Simulation summary

1. SiO2/strained-Si0.5Ge0.5(001) (in-plane lattice constant of Si), Si atom (bonded to 1 H at 1.50 Å and 4 O at 1.68 to 1.76 Å; bonded to the added H; 3.3 Å into the amorphous SiO2 from the interface) at interstitial H (charge -1; 4.5 Å into the amorphous SiO2 from the interface) in a stack: r²SCAN ΔSCF on HSE06 geometries (remark: atoms' shifts narrowly missed their lab check; one small model of the interface; the alloy is an ordered stand-in; the frozen core made Si's shifts 12% too large in test molecules) change in the same atom's Si 2p binding energy on introducing the defect -2.08 eV
2. SiO2 on the polar faces of 4H-SiC, Si atom (bonded to 4 C at 1.80 to 1.87 Å; bonded to the added C; 3.5 Å into the 4H-SiC from the interface at the C face (000-1) of 4H-SiC) at interstitial C (charge +1; spin moment 1 μB; 5.3 Å into the 4H-SiC from the interface at the C face (000-1) of 4H-SiC) in a stack: PBEsol ΔSCF on HSE06 geometries (remark: atoms' shifts narrowly missed their lab check; one small model of the interface; the mean of any spin-split line; the frozen core made Si's shifts 12% too large in test molecules) change in the same atom's Si 2p binding energy on introducing the defect 0.26 eV
3. model structure 3 for the SiO2-on-Si(001) system, Si atom (bonded to 1 P at 2.30 Å and 3 Si at 2.36 to 2.41 Å; bonded to the added P; 2.1 Å into the Si from the interface) at a Si dangling bond (backed by three Si, a centre of the Pb family) with P in place of the Si (charge 0; 0.8 Å into the Si from the interface) in a stack: r²SCAN ΔSCF on HSE06 geometries (remark: atoms' shifts narrowly missed their lab check; one small model of the interface; the frozen core made Si's shifts 12% too large in test molecules) ΔE_B(Si 2p) referenced to the mean E_B inside the Si without the defect 0.33 eV
4. baddeleyite-type HfO2, Si replacing Hf next to an O-site vacancy, charge +2, on the O site with 3 Hf at 2.04 to 2.14 Å and the O site with 4 Hf at 2.14 to 2.25 Å, atom: Si with 4 O at 1.67 to 1.70 Å, part of the defect: r²SCAN ΔSCF (remark: such values missed their lab check; the frozen core may make Si's shifts 10 to 20% too large) Si 2p core-level binding energy shift relative to substitutional Si on the Hf site in charge state 0 0.31 eV, Si 2p initial-state CLS vs. Si_Hf (q = 0) 0.25 eV, Si 2p XPS shift due to final-state effects (referenced to silicon substituting for hafnium in the 0 charge state) 0.06 eV
5. monoclinic ZrO2 in P21/c, Si replacing Zr next to an interstitial F atom, charge -1, atom: Si with 1 F at 1.54 Å, 3 O at 1.60 to 1.63 Å and 1 Zr at 2.83 Å, part of the defect: HSE06 ΔSCF on r²SCAN geometries (remark: such values missed their lab check; the frozen core may make Si's shifts 10 to 20% too large) Si 2p core-level binding energy shift relative to substitutional Si on the Zr site in charge state 0 -0.42 eV
6. amorphous SiO2 capped with amorphous La2O3, Si atom (bonded to 4 O at 1.58 to 1.68 Å; 0.1 Å into the amorphous La2O3 from the interface) in a stack: HSE06 ΔSCF (remark: atoms' shifts narrowly missed their lab check; one small model of the interface; the frozen core made Si's shifts 12% too large in test molecules; includes this model's interface dipole) Si 2p BE shift (reference: mean peak position inside the amorphous SiO2 film) -2.31 eV
7. diamond-cubic Ge in Fd-3m, B on Ge's site next to Si on Ge's site, at the measured lattice, charge -1, atom: Si with 1 B at 2.08 Å and 3 Ge at 2.44 Å, part of the defect: PBEsol ΔSCF on r²SCAN geometries (remark: such values missed their lab check; one k-point can split like atoms by about 0.3 eV; the frozen core may make Si's shifts 10 to 20% too large) Si 2p core-level binding energy shift relative to substitutional Si on the Ge site in charge state 0 -0.20 eV
8. Si2N2O/Si(001), Si atom (bonded to 1 H at 1.47 Å and 3 Si at 2.36 to 2.44 Å; 1.0 Å into the Si from the interface) in a stack: PBEsol ΔSCF on HSE06 geometries (remark: atoms' shifts narrowly missed their lab check; one small model of the interface; the frozen core made Si's shifts 12% too large in test molecules) Si 2p core-electron binding energy shift (ΔCEBE), with the average inside the silicon set to zero 0.13 eV, initial-state Si 2p CLS (vs. Si interior average) -0.04 eV, final-state contribution to the Si 2p core-level shift relative to the mean line inside the silicon 0.17 eV